Computed values

A neutral Ag vacancy in BaAg2SnS4 (space group I222) (Ag-rich) was studied in r2SCAN, where its formation energy equals 0.21 eV. Within r2SCAN with HSE06 band edges, an oxygen vacancy defect in Al3 N1 O3 (space group R-3m) is found to have a spectral width of the emission at T = 300 K (e⁻ capture, initial q = +1) of 0.75 eV. Within r2SCAN, dilute-limit Ir incorporation in YbPdIn2 intermetallic (space group Cmcm) (remark: it replaces Pd; with a chemical potential of -1.17 eV for the replaced atom) is found to have an E_sol relative to the pure solute element of -0.71 eV. A pair made of a hafnium vacancy defect and interstitial hydrogen in hafnium orthosilicate (space group I41/amd) was studied in HSE06, where its binding energy for neutral pair from neutral constituents (positive = bound) equals 6.38 eV. the Ag2 O7 P2 Pd1(20-1) surface (space group C2/c) (half a layer of PdO2 termination above O, from the bulk band edges) was studied in HSE06, where its VBM depth below vacuum equals 8.08 eV. A random solid solution of CuIn0.25Al0.75Te2 (space group I-42d) was studied in HSE06, where its theoretical fundamental gap including spin–orbit effects equals 1.70 eV and its theoretical E_g bowing factor equals 0.55 eV. Within r2SCAN+rVV10, CrSb2S6 (space group C2/m) is found to have an absolute local spin moment on Cr including SOC of 2.64 Bohr magnetons. Within HSE06, a fluorine antisite on the arsenic site in As1 Ba1 F1 Mg1 (space group P4/nmm) (remark: further charges may be stable) is found to have a trap level E_t − E_v (2+/+) of 1.00 eV, a trap depth E_c − E_t (2+/+) of 1.20 eV, a trap level E_t − E_v (+/0) of 1.42 eV and a donor ionization energy (+/0) of 0.78 eV. Within r2SCAN, the sodium orthoantimonate(011) surface (space group P2/c) (O termination above 2 Na, from the bulk band edges) is found to have an electron affinity of 2.12 eV. Within r2SCAN, the (10-10) surface plane of ytterbium zinc arsenide (YbZn2As2) (space group P-3m1) (half a layer of Yb termination above ZnAs) is found to have a workfunction of 2.26 eV. A potassium vacancy defect in Ag1 K2 O9 Sb3 (space group Pn-3) (at the chemical potential limit most favorable to the defect) was studied in r2SCAN with HSE06 band edges (remark: further charges may be stable), where its formation energy in the 0 charge state with the Fermi level at the valence band maximum equals 0.75 eV and its formation energy in the -1 charge state with the Fermi level at the valence band maximum equals 2.01 eV. Fluorine incorporated on the oxygen sublattice in Ge2 O6 Ti1 (space group C2/c) (Wyckoff position 8f (0.13, 0.48, 0.94), at the chemical potential limit most favorable to the defect) was studied in r2SCAN with HSE06 band edges (remark: further charges may be stable), where its E_form (E_F at midgap) equals -0.31 eV. Within r2SCAN with HSE06 band edges, a boron antisite on the nitrogen site in lithium nitridoborate (space group P21/c) (4e site (0.07, 0.56, 0.78)) is found to have an unpaired electron count at charge +2 of 0.00, an unpaired electron count at charge +1 of 1, an unpaired electron count at charge 0 of 2, an unpaired electron count at charge -1 of 1 and an unpaired electron count at charge -2 of 0.00. Dilute-limit Ru incorporation in fct CoPt was studied in r2SCAN (remark: it replaces Co; with a chemical potential of -0.1 eV for the replaced atom), where its E_sol relative to the pure solute element equals 0.50 eV. Within r2SCAN+rVV10 with HSE06 band edges, a calcium vacancy defect in anti-K2NiF4-type Ca4Sb2O (Wyckoff position 4c at (0, 0.5, 0)) is found to have an acceptor ionization energy (0/-) of 0.01 eV, a trap depth E_c − E_t (0/-) of 1.53 eV, a trap level E_t − E_v (-/2-) of 0.05 eV and a trap depth E_c − E_t (-/2-) of 1.49 eV. the Ge1 Pt1 Se1(100) surface (space group Pca21) (GeSe termination above Pt) was studied in r2SCAN, where its surface energy γ equals 1.15 J/m^2.